At the HSE06 level, ZnMg2LaP3 (P6_3/mmc) shows a calculated minimum direct energy gap of 2.02 eV and a calculated band-gap energy (incl. SOC) of 1.08 eV.
According to r²SCAN, Tl2(SeO3)3 (P21/c) has a calculated band gap of 2.8 eV.
According to GGA-PBEsol, A15 V3Ge has a net magnetic moment μ of 0.0 Bohr magnetons per atom.
At the r²SCAN level, a neutral missing Zr atom in ZrMgO3 (R3c) shows a change in net magnetic moment per vacancy of 0.00 Bohr magnetons.
According to RPBE, a (010)-oriented surface of CuMg2Ba (Cmcm) has a DFT (RPBE) adsorption energy for H* of -0.477 eV, a ΔE_CO* (RPBE) of -0.70 eV and a RPBE-calculated ΔE_ads(H) − ΔE_ads(CO) of 0.22 eV.
At the r²SCAN level, BiZnPt (F-43m) shows a net magnetic moment μ of 0.0 Bohr magnetons per atom.
At the r²SCAN level, CrZrSi (Pnma) shows a calculated band gap of 0.0 eV.
According to r²SCAN+rVV10, AlGa2AsTe2Se (Cm) has a volume per atom of 27 Å^3/atom.
According to RPBE, the (100) surface of Pd5AlGe (P4/mmm) has a DFT (RPBE) adsorption energy for H* of -0.11 eV.
According to r²SCAN+rVV10, Cu2CdGeTe2Se2 (C2) has a Wulff shape flatness of 1.153, a dominant facet family's share of the equilibrium crystal shape (ECS) area of 19 % and an average surface energy of the equilibrium crystal shape of 0.52 J/m².
According to r²SCAN, the (001) surface of GaAl3O6 (P-1) has an ionization potential (IP) of 7.2 eV.
According to r²SCAN+rVV10, a (001)-oriented surface of AgTmTe2 (P-42_1m) has a γ_surf of 0.5 J/m².
At the r²SCAN level, Ga2Cu3Pd3 (Pmmm) shows a bulk modulus B_0 of 166 GPa.
At the r²SCAN+rVV10 level, a (130)-oriented surface of CdTmCsTe3 (Cmcm) shows a γ_surf of 0.4 J/m².
At the HSE06 level, MoLu2O6 (C2/c) shows a calculated minimum direct energy gap of 3.19 eV and a calculated band-gap energy (incl. SOC) of 3.18 eV.
According to r²SCAN, a (10-10)-oriented surface of AlCaLiF6 (P-31c) has an ionization potential (IP) of 8.9 eV.
According to r²SCAN, a (010)-oriented surface of Zr3O3N2 (Cmcm) has a γ_surf of 1.2 J/m².
At the HSE06 level, TmSm3O6 (R-3) shows a heat of formation of -3.6 eV atom⁻¹.
According to r²SCAN+U, CdV2O10P2 (P2_1/c) (remark: the magnetic order is undecided) has a maximum local magnetic moment of 0.73 Bohr magnetons, a saturation magnetic polarisation J_s of 0.13 T and an E(lowest non-FM order) − E(FM) of 0.0 meV per magnetic atom.
At the r²SCAN level, a (201)-oriented surface of AlIn15Ag16Se16S16 (C2) shows a γ_surf of 0.4 J/m².
At the r²SCAN level, InAcCa (P6_3/mmc) shows a calculated band gap of 0.0 eV.
At the RPBE level, a (110)-oriented surface of GaZnAg4 (Pnma) shows a vacuum work function of 4.0 eV.
According to r²SCAN, In3Ag2 (P-3m1) has a heat of formation of 0.0 eV atom⁻¹.
According to r²SCAN, ordered Hf0.875Ti0.125O2 (P1) has a theoretical density of 9.78 g cm⁻³, an energy above the lowest-energy combination of other phases of 38 meV/atom and an energy of cohesion of 7.65 eV atom⁻¹.
According to HSE06, GaCdON (Pca2_1) has a calculated minimum direct energy gap of 1.68 eV.
According to r²SCAN, InHf4C3 (P6_3/mmc) has a heat of formation of -1.0 eV atom⁻¹.
According to r²SCAN, a (01-12)-oriented surface of UCa3O6 (R-3) has an ionization potential (IP) of 4.6 eV.
According to the study of doping limits (r²SCAN, against HSE06's band edges), GaInO3 II has an n-type doping limit below the conduction band minimum of -1.59 eV and a p-type pinning level E_pin − E_VBM of 1.22 eV.
According to r²SCAN, a neutral missing W atom in WMnO4 (P2/c) (μ_W at the W-rich limit) has a formation enthalpy of 9.2 eV.
According to r²SCAN, IrTa8 (R-3) has a theoretical density of 17.35 g cm⁻³, an energy above the lowest-energy combination of other phases of 36 meV/atom, an energy of cohesion of 8.07 eV atom⁻¹ and a density of states at the Fermi level of 0.82 per eV per atom.
According to a learned potential, on slabs that it relaxed and DFT didn't, CoTbSi (P4/nmm) has an area-weighted surface energy of the Wulff shape (MLIP-relaxed slabs, no DFT relaxation) of 1.50 J/m², a fractional contribution of the dominant facet family to the Wulff surface area, using MLFF-relaxed rather than DFT-relaxed slabs of 38 %, an equilibrium morphology flatness from MLFF-optimised slabs without DFT re-optimisation of 1.698, an elongation of the equilibrium crystal shape from slabs relaxed with a machine-learned potential rather than DFT of 1 and a Wulff shape sphericity (MLIP-relaxed slabs, no DFT relaxation) of 0.89.
At the r²SCAN, against HSE06's band edges level, a Cs atom occupying a Ba lattice site in Ti4SrBa3O12 (I4mm) shows a donor depth below E_c of 3.06 eV, a defect acceptor level above the valence band edge of 0.26 eV and a deepest defect transition level, from the nearer of the VBM and CBM of 0.26 eV.